DFT results

At the r²SCAN level, BaGa2Ge2O8 (P21/c) shows an average atomic basin volume of barium from Bader analysis of 25.7 Å^3, an average atomic basin volume of gallium from Bader analysis of 9.0 Å^3, an average atomic basin volume of germanium from Bader analysis of 8.1 Å^3 and an average atomic basin volume of oxygen from Bader analysis of 17.7 Å^3.

At the r²SCAN level, La₃ThN₄ (Cmmm) shows a CIE 1976 lightness of 51, an a* of -3, a CIE b* of -2 and a CIELAB chroma C* of 4.